DFT results

Pd₂B in I4/mcm, no. 140 | PBEsol | density of states within about 0.4 eV of the Fermi energy: 0.386 states/eV per atom
Sr₃Ga₂As₄ in C2/c, no. 15 | r2SCAN | average volume per atom: 27.1 Å^3/atom
Ni₄Cu₅Ru₃ in P3m1, no. 156 | r2SCAN | density of states within about 0.4 eV of the Fermi energy: 0.830 states/eV per atom | degree of spin polarisation around EF: -38.88 % | highest spin magnetic moment among all atomic sites: 1.447 Bohr magnetons
Ga₂Al₄Sb₃As₃ in Cm, no. 8 | N12 (remark: doubtful: it includes the strain energy of another functional's geometry) | ΔHf: -0.14 eV atom⁻¹